Calculated properties

DFT-HSE06 run on single As vacancy near where HfO₂ meets the Ga-terminated (001) face of GaAs, 1.8 Å into the GaAs from interface 1, the upper cation-terminated (001) face of GaAs against HfO2, at a site bonded to 4 Ga (remark: one site in one model; a metastable level; the defect moves or rebonds away from this site; includes a wider rearrangement of the stack; not converged with the cell's size; this method missed its lab check; includes rebonding) finished: vertical level above valence band of GaAs (charge -2 to -3) = 1.87 eV, relaxation energy after the vertical transition (charge -2 to -3) = 1.34 eV, vertical level above valence band of GaAs (charge -3 to -2) = 0.04 eV, relaxation energy after the vertical transition (charge -3 to -2) = 0.48 eV, mass-weighted displacement ΔQ between the charge states (-2/-3) = 37.0 amu^½ Å